Calculated properties

formula, system, theory, remark, result
dissociation of adsorbed CH₂NH into adsorbed CH₂N and an adsorbed H atom on Ni-terminated δ-Ni₂Si(100) (axes b < a < c), -, harmonic transition-state theory on optB88-vdW//rev-vdW-DF2, the same calculation in rev-vdW-DF2 missed its lab check on barriers, decadic logarithm of the forward rate coefficient in s⁻¹ at 200 °C 0.9; decadic logarithm of the forward rate coefficient in s⁻¹ at 300 °C 3.1; decadic logarithm of the forward rate coefficient in s⁻¹ at 400 °C 4.6; base-10 logarithm of the per-site reverse rate constant in s⁻¹ at 300 °C and unit coverages 3.1; log10 of the reactive sticking probability at 300 °C -2.2
decomposition of adsorbed SiOC(CH₃)(CHC(CH₃)(O)) to adsorbed acetylacetonate and adsorbed atomic silicon on the (211) surface of rhodium, acac: acetylacetonate, harmonic transition-state theory on r2SCAN+rVV10//rev-vdW-DF2, the same calculation in rev-vdW-DF2 missed its lab check on barriers; the slab's lower magnetic state isn't used, decadic logarithm of the forward rate coefficient in s⁻¹ at 200 °C 2.9; decadic logarithm of the forward rate coefficient in s⁻¹ at 300 °C 4.7; decadic logarithm of the forward rate coefficient in s⁻¹ at 400 °C 6.0; base-10 logarithm of the per-site reverse rate constant in s⁻¹ at 300 °C and unit coverages 6.8
surface reaction Al(CH₃)I_ads → Al(CH₃)_ads + I_ads on single-crystal Mo(110), -, harmonic transition-state theory on r2SCAN+rVV10//rev-vdW-DF2, the same calculation in rev-vdW-DF2 missed its lab check on barriers; an adsorbate has partly split; a pose with a barely broken bond is lower; an earlier saddle may be higher, decadic logarithm of the forward rate coefficient in s⁻¹ at 200 °C 12.6; decadic logarithm of the forward rate coefficient in s⁻¹ at 300 °C 12.6; decadic logarithm of the forward rate coefficient in s⁻¹ at 400 °C 12.6
elementary step CHCHCCO* + * → CHCHC* + CO* on Ru(10-15), -, harmonic transition-state theory on r2SCAN+rVV10//rev-vdW-DF2, the same calculation in rev-vdW-DF2 missed its lab check on barriers, decadic logarithm of the forward rate coefficient in s⁻¹ at 200 °C 6.7; decadic logarithm of the forward rate coefficient in s⁻¹ at 300 °C 8.0; decadic logarithm of the forward rate coefficient in s⁻¹ at 400 °C 8.9; base-10 logarithm of the per-site reverse rate constant in s⁻¹ at 300 °C and unit coverages -2.3
CNH₂(a) → NH₂(a) + C(a) on the copper (111) surface, -, harmonic transition-state theory on RPBE//rev-vdW-DF2, -, decadic logarithm of the forward rate coefficient in s⁻¹ at 200 °C -14.2; decadic logarithm of the forward rate coefficient in s⁻¹ at 300 °C -9.5; decadic logarithm of the forward rate coefficient in s⁻¹ at 400 °C -6.2; base-10 logarithm of the per-site reverse rate constant in s⁻¹ at 300 °C and unit coverages 6.4
elementary step IrH(PF₃)* + * → IrH* + PF₃* on Ir(111), -, harmonic transition-state theory on rev-vdW-DF2, this method missed its lab check on barriers; an earlier saddle may be higher, decadic logarithm of the forward rate coefficient in s⁻¹ at 200 °C 5.1; decadic logarithm of the forward rate coefficient in s⁻¹ at 300 °C 6.4; decadic logarithm of the forward rate coefficient in s⁻¹ at 400 °C 7.3; base-10 logarithm of the per-site reverse rate constant in s⁻¹ at 300 °C and unit coverages 6.5
Al(CH₃)₂BrCl* dissociation to Al(CH₃)BrCl* + CH₃* on Al₃Ta(110)-Al, -, harmonic transition-state theory on rev-vdW-DF2, "this method missed its lab check on barriers; only an estimate, as no saddle converged", decadic logarithm of the forward rate coefficient in s⁻¹ at 200 °C 2.1; decadic logarithm of the forward rate coefficient in s⁻¹ at 300 °C 3.8; decadic logarithm of the forward rate coefficient in s⁻¹ at 400 °C 4.9; base-10 logarithm of the per-site reverse rate constant in s⁻¹ at 300 °C and unit coverages -0.5
the reaction CCCHCO* → CHCC* + CO* on Co(0001), -, harmonic transition-state theory on r2SCAN+rVV10//rev-vdW-DF2, the same calculation in rev-vdW-DF2 missed its lab check on barriers; its magnetic state may differ from rev-vdW-DF2's, decadic logarithm of the forward rate coefficient in s⁻¹ at 200 °C 8.7; decadic logarithm of the forward rate coefficient in s⁻¹ at 300 °C 9.6; decadic logarithm of the forward rate coefficient in s⁻¹ at 400 °C 10.2